Calculated properties

HISS gives a (100) film of CuNb2O6 (about 11 Å thick (on the ordered crystal's own axes)) (remark: not the ground state) an ionization energy of 7.86 eV.
GGA-PBEsol predicts that the (11-20) surface of BaSrPdAl (R3m) (6.6 Å film) has a work function Φ of 2.74 eV.
r²SCAN+rVV10+SOC gives Mg2Pb2SnS5 (R3m) (remark: doubtful: it includes the strain energy of another functional's geometry) a formation energy per atom of -0.98 eV atom⁻¹.
HSE gives NaAgCd2In2S6 (#6) a theoretical E_gap of 1.42 eV.
HSEsol+SOC predicts that Ce2Ni2Al3Si5 (#8) (remark: doubtful: the average over energy may be far from the value at the Fermi level itself, and can even change the other way) has a D(E) averaged from about 0.4 eV below to about 0.4 eV above E_F of 0.489 states/eV per atom.
r²SCAN predicts that ZrGaAl (#62) has a D(E) averaged from about 0.4 eV below to about 0.4 eV above E_F of 0.267 states/eV per atom.
HSE gives a Ge atom occupying a Pb lattice site (Ge_Pb) in pyrite-type PbO2 (25% Ge) a theoretical widest DOS gap near the Fermi level E_F of 1.571 eV and a theoretical E_gap (HOMO-LUMO) of 0.268 eV. In the lab, undoped PbO2 (β, P42/mnm) shows an optical gap of 1.7 eV.
r²SCAN predicts that a Hg atom occupying a Ga lattice site (Hg_Ga) in ordered In0.25Ga0.5Al0.25P (#111) (1 in 8) has a unit-cell edge length a of 5.593 Å, a lattice parameter c of 5.585 Å, an average bond length at the dopant site (4 nearest neighbors) of 2.533 Å and a ΔV/V (per-atom volumes) of 1.230 %.
MACE-MPA-0+D3(BJ) (machine-learned potential) predicts that In3Ga5P4As4 (Cm) has a polycrystalline shear modulus in the Voigt-Reuss-Hill approximation of 32.02 GPa, a VRH-averaged elastic modulus E of 83.63 GPa, a highest Γ-point phonon frequency of the simulation cell of 336.2 1/cm, an enthalpy of mixing ΔH_mix from the Pmc21 end members In2PAs and Ga2PAs of 28.37 meV per atom, a Poisson's ratio (Hill) of 0.306 and a Vickers hardness (empirical model) of 4.836 GPa.
r²SCAN predicts that a Bi atom occupying an As lattice site (Bi_As) (site 1 of 2) in Sc4As3Te (#194) (16.7% Bi) has a D(E) averaged from about 0.4 eV below to about 0.4 eV above E_F of 0.368 states/eV per atom.
rev-vdW-DF2 gives the (0001) BaPb3 surface (#166) (22.9 Å film) a D(E) averaged from about 0.2 eV below to about 0.2 eV above E_F of 0.501 states/eV per atom.
vdW-DF2 predicts that an Ir atom occupying a Cu lattice site (Ir_Cu) in La2CuO4 (#64) (1 in 4) has a D(E) averaged from about 0.4 eV below to about 0.4 eV above E_F of 0.127 states/eV per atom.